Compound, Symmetry, Theory, Remark, net magnetic moment μ [μB per atom]
SrBe(OH)4, P21, r2SCAN+rVV10, -, 0.0
GaCuPr, Imm2, r²SCAN, 4f moments left out, 0.0
Mg2HfZrN4, R-3m, HSE, -, 0.0
PdRuTi₂, Fm3̄m, GGA-PBE, -, 0.0
PaOF₃, P4₁22, r²SCAN, -, 0.0
Ga₈NiHf₂, P4/mmm, r²SCAN, -, 0.0
MgAg₂O₄, P2/m, r2SCAN+rVV10, -, 0.0
Th4CN3, Pm-3m, r²SCAN, -, 0.0
SiO2, P-4m2, r²SCAN, -, 0.0
KNaCdTe2, P-1, GGA-PBE, -, 0.0
BiNiO₅As, P1̄, r2SCAN+U, -, 0.0
rock-salt CsH, Fm3̄m, GGA-PBE, -, 0.0
BaSn2As2, P-3m1, r²SCAN, -, 0.0
Zr₂CsSe₄, P2/m, r2SCAN+rVV10, -, 0.0
YFeN2, I-42d, r2SCAN+rVV10, -, 0.0
Pt₂EuCe, Fm3̄m, GGA-PBE, -, 1.9